Formula	Space group	Method	Remark	Formation energy [eV atom⁻¹]	experiment
SiP	P63mc	SevenNet-0 (machine-learned potential)	doubtful: it includes the strain energy of another functional's geometry	0.1	SiP (Cmc21): formation enthalpy -61.9 kJ/mol (298 K)
HfSn2PtS8	P2/m	SCAN+rVV10	doubtful: it includes the strain energy of another functional's geometry	-0.8	-